Computed values

the aqueous cleavage of the Si-O bond of Si(OSiH3)F2-OSiH3 (a cluster model of SiO2) by H2PO4⁻, 3 further explicit waters, etchant at 1 mol/L, associative path / ωB97M-V/C-PCM//B3LYP-D4 (remark: this method missed its lab check) / Gibbs free energy of the fifth transition state (Si–O bond cleavage) relative to the separated reactants at 25 °C 32.1 kJ/mol / Gibbs free energy of the product complex relative to the separated reactants at 25 °C 14.6 kJ/mol
amorphous In-Ga-O with In:Ga = 3:1, O atom (neighbours Ga at 2.00 Å (which has 5 O), In at 2.09 Å (5 O), In at 2.14 Å (6 O), In at 2.18 Å (5 O)), sample 1, generated by quenching, no defect introduced, smeared by 1 eV, energy axis anchored to the peak position measured for ZnO / r²SCAN with a full core hole (remark: not checked against measurements; a learned potential made the glass) / O K-edge σ_abs at peak 1 of 3 0.87 Mb / O K-edge XAS peak cross-section (peak 2 of 3) 0.70 Mb / O K-edge absorption cross section at the 3rd of 3 peaks 0.78 Mb
hydroxylated monoclinic HfO2(-111) surface (2.3 terminal OH/nm², 2.3 bridging OH/nm²), Si atom (bonded to 4 Cl, and to O of the surface) of intact adsorbed SiCl4, adsorbed at an areal density of 0.76/nm² / r²SCAN+rVV10 (remark: at best metastable, as a reacted form is lower) / distance from Si to its nearest bonded Cl neighbour 2.04 Å / longest Si–Cl bond length 2.26 Å / Si(adsorbate)-O(surface) bond distance 1.70 Å / height along the surface normal, measured from the adsorbate-free slab's topmost heavy atom 1.5 Å
AlN, aluminum-site vacancy (VAl), charge -1, spin 1, about Cs symmetry, nucleus: N with 4 Al at 1.89 to 1.93 Å, 2.88 Å from the atom with the most spin, mean of 3 alike / HSE / ¹⁴N principal hyperfine coupling constant (smallest in magnitude) 0.90 MHz / ¹⁴N A-tensor eigenvalue of intermediate magnitude 0.93 MHz / largest-magnitude principal value of the ¹⁴N hyperfine tensor 4.03 MHz / core spin-polarisation contribution to the ¹⁴N Fermi contact term -0.94 MHz
amorphous InGaZnO4 quenched at 270 K/ps, O atom (neighbours Ga at 1.80 Å (which has 4 O), Zn at 1.93 Å (5 O), In at 2.10 Å (6 O)), sample 2, generated by quenching, no defect introduced, smeared by 1 eV, energy axis anchored to the peak position measured for ZnO / r²SCAN with half a core hole (remark: not checked against measurements; a learned potential made the glass) / O K-edge σ_abs at peak 1 of 2 1.11 Mb / O K-edge XAS peak cross-section (peak 2 of 2) 0.65 Mb
3C-SiC (F-43m) with B on 3.7% of the C sites (1.8×10²¹ cm⁻³), periodic array of neutral dopants, at the undoped r2SCAN lattice, no spin-orbit coupling / HSE06 on r²SCAN geometries (remark: not checked against measurements; its carriers are neither clearly free nor bound) / band velocity relative to the undoped band's (corrected for the array's band folding, valence band, at the level that one hole per dopant would reach) 0.96 / spectral weight retained by the unfolded valence band at the level one hole per dopant would reach 64 % / share of the band on B (valence band, at the level that one hole per dopant would reach) 16 % / share of the band on the replaced atom before doping (valence band, at the level that one hole per dopant would reach) 2.7 %
dissociative electron attachment to gas-phase SbO(OH) yielding O⁻ and Sb(OH) / PBE0-D3(BJ)//ωB97X-D3(BJ) (remark: not checked against measurements) / thermochemical threshold at 0 K 3.24 eV
gaseous Cu(iPr-amd), name: (N,N'-diisopropylacetamidinato)copper / ωB97M-V//ωB97X-D3(BJ) (remark: not checked against measurements) / adiabatic IE 6.68 eV
O_i defect in amorphous In-Ga oxide, cation ratio In:Ga = 1:5, mean across sites / HSE06 (relaxed in HSE06) (remark: a learned potential made the glass; not checked against measurements, and a related check on crystals missed; the RPA puts such levels lower in energy) / trap depth E_c − E_t (-2/0) 1.38 eV
SiI3N(CH3)2* → SiI2N(CH3)2* + I* on the Si-terminated NbSi2(10-12) surface / r²SCAN+rVV10//rev-vdW-DF2 (remark: the same calculation in rev-vdW-DF2 missed its lab check; further bonds break past the saddle) / forward activation barrier from the adsorbed reactant 0.18 eV / TS energy vs. gas-phase reactant -0.86 eV
interstitially incorporated Ru in amorphous Si2N2O, charge state +2, E_F at midgap, averaged over the lowest-energy site of each cell / r²SCAN+rVV10 on r²SCAN geometries (remark: not checked against measurements; a learned potential made the glass; the guest binds to a flaw of the glass in some cells) / incorporation energy with respect to bulk Ru 5.08 eV / E_sol (ref. free Ru atom) -1.59 eV
solid Mo(C16H20)(Me)2 (C16H20 has SMILES CC(C)(c1ccc[cH-]1)C(C)(C)c1ccc[cH-]1), molecular crystal, SG P21/c, 4 f.u./primitive cell, hypothetical packing modeled on the W analog / rev-vdW-DF2 / mean bond length ⟨d(Mo–C)⟩ 2.298 Å / smallest intermolecular H–H separation 2.04 Å / shortest intermolecular d(C···H) 2.67 Å / smallest intermolecular C–C separation 3.34 Å
fcc Ir(111) with one adsorbed Ir atom per cell, in-plane cell area 102 Å² / PBEsol + Boltzmann transport (remark: the same calculation in r2SCAN missed its lab check) / 1 − p, with p the Fuchs specularity parameter (0 for specular reflection) 0.739 / thickness-normalized surface resistivity contribution, Δρ·t per surface, thick film 4.34 μΩ cm nm / effective diffuse-scattering area per defect 20.8 Å² / increase in ρt over the clean surface, normalized to 1 defect per nm² 1.22 μΩ cm nm
BCl3 adsorbed on Mo(321) / rev-vdW-DF2 (remark: this method missed its lab check on binding energies; some starts fell apart, so it may be short-lived) / adsorption free energy in the harmonic approximation at 200 °C and 10 Pa -1.13 eV / adsorption free energy in the harmonic approximation at 300 °C and 10 Pa -0.89 eV / adsorption free energy in the harmonic approximation at 400 °C and 10 Pa -0.64 eV
amorphous In-Ga-Zn-O (In:Ga:Zn = 1:2:1), Ga atom (bonded to 4 O at 1.82 to 1.91 Å) (the lower in coupling of 2 such), quenched sample no. 1, free of defects / r²SCAN (remark: such values missed their lab check; a learned potential made the glass) / ⁷¹Ga C_Q 21.3 MHz / EFG tensor asymmetry 0.40
Ti2InC MAX phase / r²SCAN (remark: not checked against measurements) / e-ph coupling constant 0.134 / a-axis transport EPC constant 0.158 / transport EPC constant λ_tr (c axis) 0.141 / logarithmic mean phonon energy, ω_log 30.9 meV